Calculated properties

| Crystal | Symmetry | Case | Functional | Remark | Result |
|---|---|---|---|---|---|
| titanium boride Ti2B | C2/m, no. 12 | - | optB88-vdW | doubtful: it includes the strain energy of another functional's geometry | ΔE_f -0.52 eV/atom |
| SnPb5SeTe5 | Pm, no. 6 | - | r²SCAN50 | - | calculated VBM–CBM gap 2.32 eV |
| calcium zinc phosphide CaZn2P2 | P-3m1, no. 164 | - | HSE06@PBE | - | calculated VBM–CBM gap 1.61 eV |
| Sr2Cu3S3O2 | Imm2, no. 44 | - | DFT (LDA) | doubtful: the cell and its end members may not have kept one structure | E_mix (ref. Sr2Cu3O5 and Sr2Cu3S5, both Immm) 141.1 meV atom⁻¹ |
| lithium thallium chloride Li2TlCl3 | Immm, no. 71 | (010) surface, film 12.8 angstroms in thickness | DFT (PBEsol) | - | ionisation energy 6.26 eV |
| Mg2ZrRh | I4/mmm | (100) surface, 4.3 Å film | DFT (r2SCAN) | - | γ_surf 1.25 J m-2 |
| potassium sodium carbide KNaC2 | Pnma, no. 62 | (010) surface, film 10.9 angstroms in thickness | hybrid DFT (HSE06) | - | ⟨d_NN⟩ 1.977 Å; vertical distance between the film's topmost and bottommost nuclei 8.828 Å; separation of the closest pair of atoms 1.254 Å |
| lanthanum aluminum germanide LaAlGe2 | - | slab cut parallel to the (001) plane, thickness t ≈ 7 Å (ordered-cell indices) | HSE12s+SOC | - | calculated VBM–CBM gap 0.00 eV |
| CoNi4Al5 intermetallic | C2/m, no. 12 | (110) surface, film 7.6 angstroms in thickness | SCAN+rVV10 | - | vacuum work function 4.68 eV |
| Hf2TiCN2 | P-3m1, no. 164 | hafnium-site zirconium, sublattice concentration 1/8 | DFT (PBEsol) | - | density of states within about 0.4 eV of the Fermi energy 0.328 states/eV per atom |
| Ir2Ga intermetallic | P2/m, no. 10 | neutral hydrogen interstitial, supercell size: 24 atoms | AM05 | - | density of states within about 0.4 eV of the Fermi energy 0.530 states/eV per atom |
| Pt4Cu5 intermetallic | I4/mmm, no. 139 | - | hybrid DFT (HSE06) | - | density of states within about 0.2 eV of the Fermi energy 0.444 states/eV per atom |
| Sr5MgIn4 | P4/mmm | (110) surface, 8.6 Å film | SCAN+rVV10 | - | vacuum work function 3.28 eV |
| scandium zirconium selenide ScZrSe | P4/nmm, no. 129 | - | DFT (r2SCAN) | - | density of states within about 0.2 eV of the Fermi energy 0.916 states/eV per atom |
| Mn2Pd3Ag5Au intermetallic | Cm, no. 8 | - | WC | doubtful: it includes the strain energy of another functional's geometry | E_mix (ref. Mn2Pd3Au6 and Mn2Pd3Ag6, both C2/m) -2.780 meV atom⁻¹ |
| CrIr intermetallic | P4/mmm, no. 123 | (110) surface, film 9.3 angstroms in thickness | TASK | doubtful: the run may have ended in a false, metastable or unconverged electronic or spin state | degree of spin polarisation around E_F 55.90 %; maximum local spin moment 3.711 Bohr magnetons |
| iron niobium sulfide FeNb2S6 | Cm, no. 8 | - | r²SCAN+D3(BJ) | doubtful | conduction-band effective mass 0.52 m0 |
| In4GaTe3Se2 | R-3m, no. 166 | (11-20) surface, film 6.3 angstroms in thickness | WC | - | vacuum work function 4.51 eV |
| MgNi6As2P2 | Amm2, no. 38 | - | r²SCAN-L | doubtful: it includes the strain energy of another functional's geometry | ΔE_f -0.38 eV/atom |
| francium palladium bromide Fr2PdBr6 | Fm-3m, no. 225 | palladium-site cobalt, sublattice concentration 1/4 | DFT (PBEsol) | - | total magnetic moment per cell 0.999 Bohr magnetons |
| AgC2N2H4S | P-1 | Zn substituting for Ag, 1 in 6 | WC | - | total magnetic moment per cell 1 Bohr magnetons; maximum local spin moment 0.260 Bohr magnetons |
| Na5Li3 | Im-3m | Mg substituting for Na (next to 8 Na), 1 in 20 | DFT (r2SCAN) | - | density of states within about 0.4 eV of the Fermi energy 0.487 states/eV per atom |
| ScMoB2 | Amm2 | neutral Sc-on-Mo antisite, 28-atom cell | vdW-DF3-opt1 | - | density of states within about 0.4 eV of the Fermi energy 0.432 states/eV per atom |
| Ga3Al5N7P | P3m1, no. 156 | aluminum-site tin (site 1 of 5), sublattice concentration 1/15 | DFT (r2SCAN) | doubtful: the moment doesn't fit the electron count, so bands are partly filled on this k-mesh | total magnetic moment per cell 0.537 Bohr magnetons; maximum local spin moment 0.089 Bohr magnetons |